Sn3Sb4 [R-3m] by r2SCAN+rVV10 -> rigidity modulus 30 GPa, Young's modulus (Y) 73 GPa
MgCd2Se2S [Cc] by r2SCAN -> bulk modulus 53 GPa
YFeB2 [Pnma] by r2SCAN -> highest magnetic moment on any atom 2.03 μB, saturation magnetization 0.00 T, spin polarization ratio at the Fermi energy (absolute value) 0.00 %, energy change from FM to the most stable non-FM ordering -37 meV per magnetic atom
anduoite (RuAs2) by HSE06 -> computed band gap Eg 0.95 eV [expt.: optical gap 0.8 eV (300 K, direct, approximate)]
Ge2Te2S [Fdd2] by r2SCAN+rVV10 -> mean atomic volume 31.6 Å³/atom
YRh3P2(201) surface [C2/m] by r2SCAN -> γ_surf 1.67 J/m2
Ag2CdSiSe3S(001) surface [Cm] by r2SCAN+rVV10 -> electron affinity (semilocal DFT) 4.10 eV, semilocal ionization energy 5.07 eV
Sr3MgSi2O8 [C2/c] by r2SCAN -> theoretical density 4.37 g/cm3, energy above the lowest-energy combination of other phases -7 meV per atom, cohesive energy 6.06 eV/atom
La2Rh4In3(111) surface [Cmce] by r2SCAN -> work function φ 3.24 eV
Bi2OS2 [P4/nmm] by r2SCAN+rVV10 -> rigidity modulus 31 GPa, Young's modulus (Y) 82 GPa
Y7Al24CrO48 [C2] by HSEsol (remark: the magnetic order is undecided) -> net magnetic moment μ 0.04 μ_B/atom
sarcopside-type Ni3(PO4)2 [P21/c] by r2SCAN+U (remark: the magnetic order is undecided) -> highest magnetic moment on any atom 1.72 μB, saturation magnetization 0.17 T, energy change from FM to the most stable non-FM ordering -5 meV per magnetic atom
Zr8BN7 [Fm-3m], nonmagnetic calculation by r2SCAN -> theoretical density 7.04 g/cm3, cohesive energy 7.11 eV/atom, D(EF) 0.38 per eV per atom
HgV2O6 [Pbcn] by r2SCAN -> rigidity modulus 36 GPa, Young's modulus (Y) 98 GPa
Y4ThN4 [I4/m] by r2SCAN -> mean atomic volume 17.1 Å³/atom
TlSrVO4 [P212121] by r2SCAN -> theoretical density 6.08 g/cm3, energy above the lowest-energy combination of other phases -13 meV per atom, cohesive energy 5.43 eV/atom
Ag2Al13(01-15) surface [P-3m1] by r2SCAN (remark: on (01−15), next to Al) -> DFT-r2SCAN reaction barrier for H2 dissociation starting from the free molecule and clean surface 0.972 eV, r²SCAN transition state energy for dissociative chemisorption of H2 0.97 eV, r2SCAN energy of H2 fragments coadsorbed on neighboring sites 0.39 eV
Pr(CN2)F [Cmcm] by r2SCAN+rVV10 -> mean atomic volume 12.7 Å³/atom
CaGdMg2(103) surface [P4/mmm] by r2SCAN+rVV10 -> γ_surf 0.89 J/m2
CdZn2Se3 [Cc], K at the Zn position by the study of a defect (r2SCAN+rVV10, against HSE06's band edges, with one trapped carrier's self-interaction removed) -> defect formation energy E_f (EF at midgap, most favorable chemical potentials) 1.86 eV
OsIrAl2(331) surface [Fm-3m] by r2SCAN -> γ_surf 2.87 J/m2
Li7In2 [P-3m1], (01-11) surface by r2SCAN -> work function φ 2.97 eV
Ba4Bi2O [I4/mmm], (001) surface by HSE06, as a correction to r2SCAN+rVV10 (remark: the crystal distorts in a learned potential) -> ionisation energy (IE) of the most stable crystal face calculated with HSE06 3.67 eV, EA (HSE06) 2.61 eV
CuV2O6(010) surface [P-1], on: anion by r2SCAN+U -> E_ads(H) on an anion -1.57 eV